First-principles data

According to HSEsol, VNbLa2O8 (I-4m2, tetragonal) (remark: doubtful: it includes the strain energy of another functional's geometry) has an alloy formation enthalpy from the I41/amd parent compounds LaVO4 and LaNbO4 of 1.775 meV per atom.
According to AM05, InScYMg (F-43m, cubic) has a theoretical energy gap of 0.00 eV.
According to PBEsol, Cd2Mg2STe3 (Cm, monoclinic) (-2.4% biaxial strain in the (001) plane) (remark: without LO-TO splitting) has an ω_max(Γ) of 303 cm⁻¹.
According to HSE06, CrCoCu2O4 (C2/m, monoclinic) (+1.2% biaxial strain in the (001) plane) has a theoretical energy gap of 2.56 eV.
At the r2SCAN level, Zn3BeSeTe2S (Pmm2, orthorhombic) shows a formation energy per atom of -0.69 eV atom⁻¹.
At the PBEsol level, AlIn3PSb3 (P3m1, trigonal) shows a formation energy per atom of -0.05 eV atom⁻¹.
According to PBEsol, AlGa4P5 (I-4, tetragonal) (remark: doubtful) has an electron band mass of 0.34 mₑ.
According to SG4, CoAsTe (Pmn21) has a V/N of 17.7 Å³/atom.
At the LDA level, Zr3MgC (Pm-3m, cubic) shows a Poisson's ratio from the Hill-averaged bulk and shear moduli of 0.232, a longitudinal wave velocity of the polycrystalline aggregate of 6.686 km s⁻¹, a transverse wave speed cT in a polycrystalline solid of 3.952 km s⁻¹ and a Debye temperature from elastic constants of 493.1 K.
According to PET-OMAD-S (machine-learned potential), CrVNb4C2N4 (Cm, monoclinic) (+3% biaxial strain in the (100) plane, other dimensions held) (remark: without LO-TO splitting) has an ω_max(Γ) of 603 cm⁻¹.
According to PBEsol, In3GaN4 (R3m) has a minimum optical phonon frequency ω_min at the Γ point (imaginary modes negative) of 61.17 cm⁻¹, an isotropic average of the lattice thermal conductivity tensor at 300 K of 51.84 W/mK, a phonon thermal conductivity perpendicular to the c-axis at 300 K of 57.28 W/mK and an average lattice thermal conductivity of the isotopically pure crystal at 300 K of 52.80 W/mK.
When S (orthorhombic, Fddd) is measured, the band gap is 2.6 eV. At the r²SCAN+D3(BJ) level, S (C2221, orthorhombic) shows a theoretical energy gap of 1.85 eV.